Computed values

Calculations on a Sn_{Si} center in orthorhombic GaLaCaSi [#38] (1-in-7 replacement) with r2SCAN yield an a of 4.132 Å, a unit cell dimension b of 4.585 Å, a c lattice constant of 11.19 Å, an average distance from the impurity site to the 2 nearest atoms of 2.753 Å and a lattice volume change on a per-atom basis of 1.849 %.

Calculations on a neutral V_{Ga} center (site 5 of 5) in monoclinic AlGa5InSb7 [#8] (28-atom supercell) with r2SCAN+D4 yield a theoretical largest energy gap near the Fermi level of 0.285 eV and a theoretical HOMO-LUMO gap of 0.000 eV.

With PET-OMAD-S (machine-learned potential), we obtain for tetragonal Nb4TaGe3 [#140] an atomic volume of 16.3 Å³/atom.

Calculations on a neutral Al_{Ga} center in monoclinic ordered Ga0.5Al0.5BP2 [#6] (64-atom supercell) with HSE06 yield a theoretical largest energy gap near the Fermi level of 1.237 eV and a theoretical HOMO-LUMO gap of 1.237 eV.

Calculations on Si substituting for B in YbBO3 [R-3c] (1 in 8) with HSE06 (remark: doubtful: it includes the strain energy of another functional's geometry) yield an energy of substitution of 2.30 eV.

With HISS, we obtain for an atomically thin sheet of trigonal PtSnHfS6 [#149] (4-layer) (remark: doubtful: the cell may not be fully relaxed) a theoretical smallest direct gap of 2.816 eV.

With r2SCAN+rVV10, we obtain for TaNb3Mo4 [Pmmm] an electronic DOS in a window of about ±0.4 eV centered on the Fermi energy of 0.682 states/eV per atom.

Calculations on a slab model of the (10-11) surface of Zn2LaAs2 (film thickness ~10 Å, plane indexed on the ordered lattice, Mg replacing the outermost Zn atoms) with HSEsol+SOC yield an electronic DOS in a window of about ±0.2 eV centered on the Fermi energy of 0.359 states/eV per atom.

Calculations on a Sc_{Zr} center in C49 ZrSi2 (x_Sc = 10%) with OFR2 yield an electronic DOS in a window of about ±0.4 eV centered on the Fermi energy of 0.232 states/eV per atom.

With mBJ, we obtain for cubic SnIrTiNa [#216] an absorption edge at α = 10 μm⁻¹ of 1.643 eV, a R(589 nm) of 60.71 %, a refractive index at a wavelength of 589 nm of 5.874, an absorption index k at 589 nm of 3.542, a refractive index at a wavelength of 193 nm of 1.817 and an absorption index k at 193 nm of 2.218.

With PBEsol+D3(BJ), we obtain for the (100) surface of Mg5Sb [Cmmm] (8.9 Å film) (remark: doubtful: it includes the strain energy of another functional's geometry) a specific surface energy of 0.99 J/m^2.

Calculations on a N_{S} center (3-fold site) in monoclinic Cu5LaBa2S6 [#12] (1-in-12 replacement) with AM05 (remark: doubtful: it includes the strain energy of another functional's geometry) yield an energy of substitution of 2.50 eV.

Calculations on the (11-20) surface of rhombohedral AuNb2C [#160] (slab thickness = 4.7 Å) with r2SCAN yield a WF of 4.01 eV.

Calculations on the (11-20) surface of hexagonal NiRu3 [#187] (slab thickness = 5.3 Å) with EV93 yield a WF of 3.84 eV.

Calculations on a Sn_{Mg} center (site 1 of 2) in tetragonal Pt12WMg3 [#123] (1-in-6 replacement) with WC yield an electronic DOS in a window of about ±0.4 eV centered on the Fermi energy of 0.635 states/eV per atom.

With PBEsol, we obtain for a neutral Fe_{Al} center in tetragonal Al2CuIr2FeTi2 [#115] (32-atom supercell) an electronic DOS in a window of about ±0.4 eV centered on the Fermi energy of 0.590 states/eV per atom, a spin polarisation near the Fermi level of -0.84 %, a total spin moment per cell of 3.591 μB and a maximum atom-resolved spin moment of 2.851 μB.

Calculations on monoclinic ordered Cd0.8Hg0.2S0.8Te0.2 [#8] with r2SCAN yield a formation energy per atom of -0.66 eV atom⁻¹.

With r2SCAN, we obtain for a neutral Pd_{i} center in trigonal PdIrCs2O6 [#164] (30-atom supercell) (remark: not the ground state) a total spin moment per cell of 9 μB and a maximum atom-resolved spin moment of 1.114 μB.

Calculations on a neutral V_{S} center (site 1 of 2) in trigonal Pt3TeS2Se3 [#156] (36-atom cell, μi = μi(pure element)) with rVV10 yield a defect formation energy of 1.92 eV.

With HSE06, we obtain for the (100) surface of Ta2WMo8 [C2/m] (15.5 Å film) a WF of 4.02 eV.

With PBEsol, we obtain for a slab model of the (0001) surface of Pd3Rh2 (thickness ≈ 11 Å, indexed as {111} in the underlying cubic cell, Co substituted for the outermost Rh) a magnetic moment of 0.98 μB/atom.

With HISS, we obtain for the (110) surface of SrLaCoH6 [F-43m] (10.3 Å film) (remark: doubtful) a CBM depth below vacuum of 2.56 eV.

With r2SCAN+D3(BJ), we obtain for triclinic Au2SeCl2 [#2] (remark: doubtful: the gap is so narrow that the bands may be inverted) a hole effective mass mh* harmonically averaged over directions of 0.546 m_0.

With r2SCAN, we obtain for a neutral Mg_{Sn} center (site 2 of 2) in triclinic SnMgSb [#1] (24-atom cell, μi = μi(pure element)) (remark: doubtful) a defect formation energy of 0.28 eV.